{"formula": "clean InAs(001)-β2(2×4)", "case": "reaction PH2C(CH3)3(g) → PHC(CH3)3* + H* (dissociative adsorption) at the two atoms of one dimer (bare As and bare As), the dimer is a top one, 2.96 nm² cell", "xc": "r2SCAN+rVV10", "change in the transition-state energy on including ZPE, versus separated reactants [eV]": -0.10, "ZPE contribution to the overall reaction energy, from the separated reactants to the product [eV]": -0.01}
{"formula": "Si(100)-(2×1) passivated with one Cl per dimer atom (two per dimer)", "case": "etch step (*Ge)2(*GeCl)SiCl + Cl(g) → (*Ge)(*GeCl)SiCl2 + *Ge• (Cl• breaking the Si-Ge back bond, from the Si side; Ge in place of three of the site's Si neighbours), 1.18 nm² surface cell", "xc": "r2SCAN+rVV10", "remark": "its electronic state is in doubt; the saddle covers only part of the step; the saddle may be that of another motion; without the halogen atom's spin-orbit coupling", "difference in zero-point vibrational energy between the transition state and the separated reactants [eV]": 0.01}
{"formula": "a-HfSiO4", "case": "reaction Hf-O + CH3OH → Hf-OCH3 + H-O of one molecule with one Hf-O bond, one representative bond of length 2.11 Å between the attacked Hf (bound to 6 O) and the departing O (bound to 1 Si and 2 Hf, at 92° and 135° to the bond)", "xc": "r2SCAN+rVV10", "remark": "a learned potential made the glass; other bonds change too; the attacked bond doesn't fully break", "transition-state ΔZPE with respect to the free molecule and the bare glass [eV]": 0.10, "zero-point contribution to the energy of reaction (referenced to the isolated molecule and pristine glass) [eV]": 0.13}
{"formula": "normal-density amorphous SiO2 generated by bond switching", "case": "reaction Si-O + H2 → Si-H + H-O of one molecule with one Si-O bond, for cleavage of one 1.62 Å bond selected for a low transition-state energy, where the attacked Si has 4 O neighbors and the departing O has 2 Si neighbors, with an Si–O–Si angle of 122°", "xc": "r2SCAN+rVV10", "remark": "the glass is a bond-switching model; the attacked bond doesn't fully break", "transition-state ΔZPE with respect to the free molecule and the bare glass [eV]": 0.11, "zero-point contribution to the energy of reaction (referenced to the isolated molecule and pristine glass) [eV]": 0.27}
{"formula": "borophosphosilicate glass (Si28B6P4O75, B:P:Si = 3:2:14)", "case": "reaction P-O + HCl → P-Cl + H-O of one molecule with one P-O bond, at a representative 1.56 Å P–O bond, attacked P coordinated by 4 O, leaving O by 1 P and 1 Si, P–O–Si angle 147°", "xc": "r2SCAN+rVV10", "remark": "the glass is a bond-switching model; rough, as the saddle's unstable mode wasn't resolved", "transition-state ΔZPE with respect to the free molecule and the bare glass [eV]": 0.09}
{"formula": "a-Hf2Si2O5N2", "case": "reaction Si-N + HBr → Si-Br + H-N of one molecule with one Si-N bond, at one 1.75 Å bond picked for a low transition state and as typical, with the attacked Si bonded to 2 O and 2 N, and the leaving N to 3 Si at angles of 110° and 120° to the bond", "xc": "r2SCAN+rVV10", "remark": "a learned potential made the glass; other bonds change too; the attacked bond doesn't fully break; a higher saddle may lie on the way", "transition-state ΔZPE with respect to the free molecule and the bare glass [eV]": 0.00}